When a free-standing 0.59 nm diameter [001] nanowire of W2N in I41/amd (18 atoms per repeat, as W12N6) is calculated with r2SCAN meta-GGA (remark: magnetic here, unlike the bulk, perhaps spuriously), the mean change in bond length on relaxing from the ideal cut is 0.4 % and the largest distance between nuclei across the wire is 4.9 Å.
We ran r2SCAN meta-GGA on C on Si's site next to Mg on Si's site in 4H-SiC in P63mc (4H polytype, charge +1, Cs symmetry, atom: the defect's C, with 3 C as neighbours) (remark: the ground state's spin is unsure) and found that its single-atom (Einstein) wavenumber (stiffest axis, with all other atoms held) is 978 cm-1, its single-atom (Einstein) wavenumber (middle axis, with all other atoms held) is 802 cm-1 and its single-atom (Einstein) wavenumber (softest axis, with all other atoms held) is 614 cm-1.
When Sn replacing As in zinc blende gallium(III) arsenide (charge 0, spin 1/2, about C1 symmetry, nucleus: As with 4 Ga at 2.44 to 2.46 Å, 4.06 Å from the atom with the most spin) is calculated with PBEsol on HSE06 geometries (remark: probably depends on the cell's size; sensitive to the k-mesh; the isotropic part lacks core polarization; in a test radical the isotropic part was over 25% off the all-electron value), the isotropic ⁷⁵As hyperfine coupling a is 8.99 MHz and the axial ⁷⁵As hyperfine coupling b (A∥ = a + 2b) is 15.0 MHz.
When an O atom (bonded to 2 In and 2 Zn; 3.06 Å from the defect) at interstitial H (charge -1; as a hydroxyl; nearest metals Zn at 2.3 Å, Zn at 2.6 Å, In at 2.7 Å, In at 2.9 Å and In at 2.9 Å) in amorphous 5:1:6 indium-gallium-zinc oxide is calculated with LAK on r2SCAN geometries (remark: such values missed their lab check; a learned potential made the glass; it may ionize in a larger cell; metals trap two of the electrons, and in HSE06 such forms are almost never as stable as charge +1; includes a lasting rearrangement of the glass), the quadrupole coupling C_Q of ¹⁷O is 4.17 MHz.
When Ru replacing Sn in rutile stannic oxide in P42/mnm (spin magnetic moments of 3 and 2 μB in charge states +1 and 0, respectively) is calculated with r2SCAN meta-GGA (remark: such barriers missed their lab check, and real ones can be far lower), the classical capture barrier from the configuration-coordinate curves (electron capture at charge +1) is 0.04 eV, the Marcus capture barrier (electron capture at charge +1) is 0.05 eV, the classical capture barrier from the configuration-coordinate curves (hole capture at charge 0) is 0.02 eV and the Marcus capture barrier (hole capture at charge 0) is 0.02 eV.
When an O atom (bonded to 1 H at 0.97 Å and 2 In at 2.08 to 2.19 Å; bonded to the added H; 3.2 Å into the amorphous In2O3 from the interface) at an In vacancy with added 3 H (charge +2; 3.5 Å into the amorphous In2O3 from the interface) in a stack of amorphous HfO2 film on amorphous In2O3 is calculated with r2SCAN ΔSCF on HSE06 geometries (remark: atoms' shifts narrowly missed their lab check; one small model of the interface; includes a wider rearrangement of the stack), the core-level O 1s binding-energy shift (relative to the mean line inside the amorphous In2O3 without the defect) is 1.26 eV.
When Al(acac)I adsorbed on Al-terminated NiAl(100) (acac: acetylacetonate) is calculated with RPBE//rev-vdW-DF2 (remark: the same calculation in rev-vdW-DF2 missed its lab check), the formation energy (against Al(s), CH4(g), H2O(g), HI(g) and H2(g)) is 2.26 eV.
We ran HISS on a Ge dangling bond (backed by two Si and one Ge) with N in place of the Ge near the interface of SiO2 on relaxed Si0.5Ge0.5(001) (0.5 Å from interface 2 on the Si0.5Ge0.5 side) (remark: one site in one model; shallow levels aren't counted) and found that its stable charge with the Fermi level at the VBM of Si0.5Ge0.5 is 0.00 e and its stable charge with the Fermi level at the CBM of Si0.5Ge0.5 is -1 e.
We ran HSE06 on r2SCAN geometries on an In atom (bonded to 6 O at 2.13 to 2.33 Å) in indium gallium oxide (amorphous, 2 In per 1 Ga) (quenched, defect-free, sample ID 3) (remark: such values missed their lab check, which had only other elements; a learned potential made the glass) and found that its quadrupole coupling C_Q of ¹¹⁵In is 152 MHz.
When polar orthorhombic (Pca21) Hf0.5Zr0.5O2 with La on 6.25% of the cation sites and W on 3.12% of the cation sites (stress-free, one quasi-random Zr15Hf14La2WO64 cell, single domain, axis 1 the long one and 3 along the polarization as counted from fluorite) is calculated with DFT (PBEsol) (remark: not checked against measurements), the piezoelectric constant d33 is -2.7 pm/V, the piezoelectric constant d31 is -4.3 pm/V, the piezoelectric constant d32 is -2.0 pm/V, the piezoelectric constant d15 is -3.5 pm/V, the piezoelectric constant d24 is 8.7 pm/V and the piezoelectric constant d33,f of a clamped film (along c) is -4.66 pm/V.
We ran HSE06 on r2SCAN geometries on a Zn atom (bonded to 4 O at 1.93 to 2.04 Å) in gallium zinc oxide (amorphous, 1 Ga per 2 Zn) (quenched, defect-free, sample ID 5) (remark: such values missed their lab check; a learned potential made the glass; the sign means little, as η is near 1) and found that its quadrupole coupling C_Q of ⁶⁷Zn is 14.5 MHz.
We ran PBEsol ΔSCF on r2SCAN+rVV10 geometries on an N atom (bonded to N) of intact adsorbed N2 on clean monoclinic HfO2(001) slab (adsorbed at an areal density of 0.95/nm²) (remark: not checked against measurements; the surface is metastable, as it has a lower form; less sure, as electrons probably drifted into a level that the hole pulls down) and found that its core-level N 1s binding-energy shift (relative to N bonded to N in gaseous N2) is -2.31 eV.
We ran PBEsol with a finer k-mesh on r2SCAN+rVV10 geometries on a polar tetragonal (P4mm) KNbO3(001) slab between the (001) faces of two short-circuited iridium electrodes (monodomain ferroelectric of 16 cation planes, NbO2 facing the bottom electrode and KO the top, fcc Ir epitaxially strained to it, atomically sharp interfaces, up-polarized after the down state reversed spontaneously) (remark: the same calculation in HSE06 missed its lab check; sensitive to the k-mesh; a band edge is near the Fermi level in r2SCAN+rVV10, so carriers may spill into the film) and found that its electron barrier (interface that the polarization points away from) is 0.12 eV, its electron barrier (interface that the polarization points toward) is -0.06 eV, its hole barrier (interface that the polarization points away from) is 1.43 eV and its hole barrier (interface that the polarization points toward) is 1.61 eV.
We ran LDA on r2SCAN+rVV10 geometries on a w-Al0.67Sc0.33N(0001) capacitor (Mo(110) electrodes, shorted, V = 0) (8 cation planes thick, ordered alloy with zigzag chains of the rarer cation, bcc Mo strained to fit the film, single domain, with Ga in place of all the outermost cations at its top interface, polarized away from the top interface) (remark: not checked against measurements; an interface reacted) and found that its out-of-plane electric field in the film (negative if it opposes the polarization) is 4.4 MV/cm.
We ran r2SCAN+rVV10 on a gain peak (mostly the antisymmetric deformation of CH3 bonded to N; the higher in wavenumber of 2 such) in the infrared difference spectrum (after less before, reacting groups only, field normal to the surface, 20 cm-1 line width) of the step S-H* + Hf(NMe2)4 → S-Hf(NMe2)3* + HNMe2 on Ge(100)-(2×1), with one SH and one H on each dimer, and every SH on the same side of the row (1.3 nm² cell) (remark: the product may have lower forms) and found that its harmonic wavenumber is 1486 cm-1.
We ran HSE06 hybrid DFT on an N vacancy near the interface of HfO2 on GaN(0001) (4.1 Å into the GaN from interface 1, the Ga face, (0001), of GaN against HfO2, at a site bonded to 4 Ga) (remark: one site in one model) and found that its net spin moment (charge state +1) is 0.00 μB and its shortest distance across the vacancy, Ga-Ga (charge state +1) is 3.17 Å.
We ran HSE06 hybrid DFT on the Ga-Sn pair (Ga(Si)–Sn(Si)) in alpha-quartz silicon dioxide in P3221 (ground-state structure at each charge state q) (remark: the supercell may bias an open shell's anisotropy; not checked against measurements) and found that its change in formation energy at a hydrostatic volume change of -1.5% (charge 0) is 58 meV, its change in formation energy at a hydrostatic volume change of +1.5% (charge 0) is -52 meV, its change in formation energy at -2% biaxial strain in the (001) plane (charge 0) is 153 meV, its change in formation energy at +2% biaxial strain in the (001) plane (charge 0) is -144 meV, its change in formation energy at -1% strain under uniaxial stress along [100] in the most favourable orientation (charge 0) is 20 meV and its change in formation energy at +1% strain under uniaxial stress along [100] in the most favourable orientation (charge 0) is -58 meV.
We ran rev-vdW-DF2 on atomic H adsorbed on Rh(211) precovered with 2.2 acac per nm² (1.78 nm² cell, acac: acetylacetonate) (remark: this method missed its lab check on clean surfaces) and found that its formation energy (against H2(g)) is -0.43 eV.
We ran r2SCAN meta-GGA on Pt replacing Hf in HZO in P21 (chemically ordered alloy) (remark: the spin is unsure) and found that its local moment on the Pt atom (charge +2, in its PAW sphere) is 0.59 μB and its local moment on the Pt atom (charge -1, in its PAW sphere) is 0.62 μB.
When InP (F-43m) with a substitutional yttrium concentration of 1.2×10²¹ cm⁻³ (6.25% of the indium sublattice) (neutral dopant repeated periodically, cell clamped at the dopant-free r2SCAN+rVV10 lattice, SO coupling ignored) is calculated with TASK on r2SCAN geometries (remark: not checked against measurements), the shift of the valence band edge on doping (aligned at the host's cores) is -0.123 eV, the spectral weight kept by the valence band edge is 95 %, the share of the valence band edge on Y is 3.6 %, the shift of the conduction band edge on doping (aligned at the host's cores) is 0.134 eV, the spectral weight kept by the conduction band edge is 90 % and the share of the conduction band edge on Y is 0.5 %.
When a regular Si-O bond near the interface of HfO2/nitrided SiO2 on Si(001) (1.4 Å into the amorphous SiO2 from interface 2, the first interface of SiO2 with HfO2, total charge 0, reaction: Si-O + H2 → Si-H + H-O) is calculated with RPBE + transition-state theory with a kT/h prefactor (remark: one path at one site in one model; an end point may not be fully relaxed; not checked against measurements), the log10 of the zero-point-corrected reverse rate per second (at 125 °C) is 6.8 and the log10 of the zero-point-corrected reverse rate per second (at 400 °C) is 9.5.
When a Fe interstitial in B3 aluminum antimonide (1 × 10^20 defects per cm^3, each with charge +1 and 3 unpaired electrons, no phonon scattering by free carriers) is calculated with r2SCAN + T-matrix and Boltzmann transport (remark: this method missed its lab check on dopants that give free carriers; the defect's scattering is probably a little low; leaves out scattering by the defect's spin or reorientation), the reduction of the lattice thermal conductivity at 300 K is 50 % and the added thermal resistivity at 300 K is 16 m K/kW.
We ran PBEsol ΔSCF on r2SCAN geometries on the Nb-Si pair (Nb(Zr)–Si(Zr)) in monoclinic zirconium dioxide in P21/c (charge +1, atom: Si with 4 O at 1.64 to 1.71 Å, part of the defect) (remark: such values missed their lab check; the frozen core may make Si's shifts 10 to 20% too large) and found that its core-level Si 2p binding-energy shift (relative to Si on Zr's site at charge 0) is 0.04 eV.
When the reaction Ir(CH2CHCH2)3* → Ir(CH2CHCH2)2* + CH2CHCH2* on Ir(111) precovered with 5.6 NH per nm² (1.61 nm² cell) is calculated with harmonic transition-state theory on RPBE//rev-vdW-DF2 (remark: the layer has a lower arrangement that the search missed; the search may have missed a lower arrangement of the layer; any barrier to entering the layer is left out; no saddle, and the path may rise further; may be too fast, as any rise to the separated fragments isn't counted), the log10 of the reaction probability per collision from the gas (300 °C, if the layer doesn't block it) is -20.2.